Computed values

* Na2Pb(BO3)2 (R-3, no. 148): r2SCAN magnetic moment per atom 0.00 Bohr magnetons per atom
* Hf3Si (P42/n), (101) surface: r2SCAN+rVV10 electron work function 3.79 eV
* Ti4SnSe8 (R-3m, no. 166): r2SCAN+rVV10 bulk modulus 40 GPa
* Fe4Pt5 (I4/mmm, no. 139): r2SCAN volume 14.2 A^3/atom